r²SCAN+U and HSE06 predicts that Ca4MgNi3Si8O24 (space group C2) has a C46 of 2.1 GPa. r2SCAN gives Y2CrO6 (space group I-42m, no. 121) a C11 of 182 GPa, a C12 of 109 GPa, a C13 of 105 GPa, a C33 of 210 GPa, a C44 of 8.8 GPa and a C66 of 76.4 GPa. r²SCAN+rVV10 and r²SCAN predicts that Mg3TeSe2 (space group Cc, no. 9) has a C46 of -6.8 GPa. r²SCAN+U and HSE06 predicts that Ga2AlCrO6 (space group R3) has a C15 of -19.7 GPa. r2SCAN gives YBiO3 (space group R3c, no. 161) a C11 of 112 GPa, a C12 of 54.8 GPa, a C13 of 14.2 GPa, a C33 of 69.5 GPa, a C44 of 27.0 GPa and a C14 of 13.3 GPa. r²SCAN+U+rVV10 and HSE06 gives MoOF3 (space group Cm) a C46 of -1.8 GPa. r²SCAN+rVV10 and r²SCAN gives CdS (space group P63mc, no. 186) a C11 of 86.0 GPa, a C12 of 55.9 GPa, a C13 of 47.5 GPa, a C33 of 95.0 GPa and a C44 of 13.8 GPa. r²SCAN+rVV10 and r²SCAN predicts that Bi3InSe6 (space group Cmc21, no. 36) has a C11 of 86.2 GPa, a C12 of 29.0 GPa, a C13 of 45.9 GPa, a C22 of 75.1 GPa, a C23 of 34.7 GPa and a C33 of 77.9 GPa. r2SCAN predicts that Hf2Ni2InBi (space group I-42d, no. 122) has a C11 of 241 GPa, a C12 of 71.5 GPa, a C13 of 70.2 GPa, a C33 of 236 GPa, a C44 of 69.1 GPa and a C66 of 69.2 GPa. r²SCAN+rVV10 and r²SCAN predicts that Ba2MgBi2 (space group Cmc21, no. 36) has a C44 of 13.3 GPa, a C55 of 23.5 GPa and a C66 of 25.8 GPa. r2SCAN gives CoPS (space group Pca21, no. 29) a C44 of 117 GPa, a C55 of 116 GPa and a C66 of 118 GPa. r²SCAN and HSE06 predicts that MnSiN2 (space group Pna21, no. 33) has a C11 of 315 GPa, a C12 of 131 GPa, a C13 of 107 GPa, a C22 of 319 GPa, a C23 of 134 GPa and a C33 of 365 GPa. r2SCAN predicts that AgMg2InS4 (space group Cm, no. 8) has a C11 of 78.8 GPa, a C12 of 42.0 GPa, a C13 of 41.9 GPa, a C22 of 84.6 GPa, a C23 of 45.8 GPa and a C33 of 77.6 GPa. r²SCAN+rVV10 and r²SCAN gives Cu2HgSiTe3S (space group Cm, no. 8) a C11 of 90.2 GPa, a C12 of 29.7 GPa, a C13 of 51.0 GPa, a C22 of 108 GPa, a C23 of 50.5 GPa and a C33 of 77.8 GPa. r²SCAN+rVV10 and r²SCAN predicts that MgIn2Te4 (space group I-4, no. 82) has a C16 of 0.4 GPa. r²SCAN+U and HSE06 predicts that Fe-1212 (Sr2YCu2FeO7) (space group Ima2, no. 46) has a C44 of 69.0 GPa, a C55 of 51.0 GPa and a C66 of 53.1 GPa.